Calculated properties

PET-OMat-S (machine-learned potential) run on CsYZnSe3 (Cmcm), Sb substituting for Se (4-fold site), 1 in 18 finished: substitution energy = 2.57 eV
DFT-PBEsol run on Cu2HgGeS3Se (Cm) (remark: without LO-TO splitting) finished: highest phonon wavenumber at q = 0 (without LO–TO splitting) = 357 cm-1